At the hybrid DFT (HSE06) level, rhombohedral Cs (R-3m) shows a density of states within about 0.2 eV of the Fermi level of 1.065 states/eV per atom and a mean Fermi velocity of 6.439 10⁵ m/s. According to optB88-vdW, trigonal V2Ni (P-3m1) has a density of states within about 0.2 eV of the Fermi level of 1.538 states/eV per atom. At the vdW-DF3-opt2 level, trigonal Ba2SrZn2 (P-3m1) shows a density of states within about 0.2 eV of the Fermi level of 1.220 states/eV per atom. At the DFT-LDA level, tetragonal TaNi2Si2 (I4/mmm) shows a density of states within about 0.2 eV of the Fermi level of 0.490 states/eV per atom. According to SCAN+rVV10, tetragonal PbCdSn2Sb4 (I-4) has a density of states within about 0.2 eV of the Fermi level of 0.450 states/eV per atom. According to r2SCAN+rVV10, Sc2AlO (P63/mmc) has a density of states within about 0.2 eV of the Fermi level of 0.415 states/eV per atom. According to PBEsol+SOC, tetragonal LaTiPt2Al (I-4m2) has a density of states within about 0.2 eV of the Fermi level of 1.015 states/eV per atom. According to LAK, hexagonal SrNi2Ge (P6_3/mmc) has a density of states within about 0.2 eV of the Fermi level of 0.592 states/eV per atom. At the OFR2 level, Ti6GaSi (P-6m2) shows a density of states within about 0.2 eV of the Fermi level of 0.682 states/eV per atom. At the DFT-LDA level, tetragonal TiRh2Ge2 (I4/mmm) (+2% equibiaxial strain in (001)) shows a density of states within about 0.2 eV of the Fermi level of 0.682 states/eV per atom. At the HSEsol level, V4WRu (Cmmm) (-3% biaxial strain in the (001) plane) shows a density of states within about 0.2 eV of the Fermi level of 0.375 states/eV per atom, an energy relative to the unstrained cell of 34.94 meV/atom and a mean in-plane stress, positive in tension of -14.83 GPa. At the DFT (PBEsol) level, orthorhombic Si2CGe (Fmm2) (-2.4% uniaxial deformation along [001]) shows a density of states within about 0.2 eV of the Fermi level of 0.058 states/eV per atom, an energy relative to the unstrained cell of 4.667 meV/atom and a uniaxial stress, positive in tension of -3.778 GPa. According to DFT (PBEsol), Cr2Ga (I4/mmm) has a density of states within about 0.2 eV of the Fermi level of 0.874 states/eV per atom, a mean Fermi velocity of 2.679 10⁵ m/s, a shear modulus (Hill average) of 105.8 GPa, a Young's modulus (Hill average) of 272.0 GPa, an elastic constant C11 of 355.9 GPa and an elastic constant C12 of 149.4 GPa. According to HISS+SOC, tetragonal Ta2W2Nb (I4mm) has a density of states within about 0.2 eV of the Fermi level of 0.786 states/eV per atom. At the LDA (VWN)+SOC level, NbRh2 (Fd-3m) shows a density of states within about 0.2 eV of the Fermi level of 1.438 states/eV per atom. At the SCAN+rVV10 level, hexagonal AlTiSiN (P6_3mc) shows a density of states within about 0.2 eV of the Fermi level of 0.570 states/eV per atom. According to optB88-vdW, B2 NiAl has a density of states within about 0.2 eV of the Fermi level of 0.417 states/eV per atom and a mean Fermi velocity of 7.039 10⁵ m/s. According to r2SCAN+SOC, orthorhombic TiNbGaAl (Pmmm) (+1% equibiaxial strain in (100)) has a density of states within about 0.2 eV of the Fermi level of 0.522 states/eV per atom, a mean Fermi velocity of 5.095 10⁵ m/s, an energy relative to the unstrained cell of 1.251 meV/atom and a mean in-plane stress, positive in tension of 1.100 GPa. According to rSCAN, tetragonal Rh3Sn (I4/mmm) has a density of states within about 0.2 eV of the Fermi level of 1.271 states/eV per atom, a mean Fermi velocity of 2.147 10⁵ m/s and an energy relative to the P63/mmc structure of 3.51 meV/atom. At the DFT-LDA level, hexagonal KTlSi (P-6m2) shows a density of states within about 0.2 eV of the Fermi level of 0.124 states/eV per atom. According to AM05, tetragonal ScZrN2 (P4/mmm) (-0.5% uniaxial deformation along [110]) has a density of states within about 0.2 eV of the Fermi level of 0.222 states/eV per atom and a mean Fermi velocity of 8.726 10⁵ m/s. At the hybrid DFT (HSE06) level, tetragonal BaAgSi3 (I4mm) shows a density of states within about 0.2 eV of the Fermi level of 0.180 states/eV per atom. At the DFT (PBEsol) level, L21 MnCo2Al (remark: doubtful: the average over energy may be far from the value at the Fermi level itself, and can even change the other way) shows a density of states within about 0.2 eV of the Fermi level of 0.519 states/eV per atom. According to MS-B86bl, tetragonal TiMoN (P4/nmm) has a density of states within about 0.2 eV of the Fermi level of 0.570 states/eV per atom.